| Crystal | Space group | Functional | Remark | Result |
|---|---|---|---|---|
| CsRbLi2I4 | Imm2 | PBEsol | without LO-TO splitting | highest phonon wavenumber at q = 0 (without LO–TO splitting) 328 cm⁻¹ |
| MgCu2S2 | P-3m1 | PBEsol | - | lowest zone-center optical phonon frequency (negative if imaginary) 117.2 cm⁻¹ |
| LaLuNi6Cu4 | P6/mmm | HISS+SOC | - | mean atomic volume 14.1 Å^3/atom |
| Ir2CoAl3 | P-3m1 | rSCAN | - | density of states N(E) averaged over approximately E_F ± 0.2 eV 0.435 states/eV per atom |
| YTlGeI6 | P312 | mBEEF | - | directionally averaged hole effective mass (harmonic mean) 2.521 m_e |
| Rb2Na2HgAs2 | R-3m | PBEsol | doubtful | directionally averaged hole effective mass (harmonic mean) 1.333 m_e |
| Mg3Cu2Sn | P4/mmm | HSE06 | - | density of states N(E) averaged over approximately E_F ± 0.2 eV 0.307 states/eV per atom |
| TiAg2In | P4mm | HSE06 | - | formation energy -0.02 eV per atom |